DFT results

rocksaline MgWN₂, (0001) in-plane biaxial strain of -1%; r²SCAN; V/N 9.5 Å³/atom
Ti₂AuNiCu₂In₂ (No. 115); HSE06; ΔH_f -0.27 eV/atom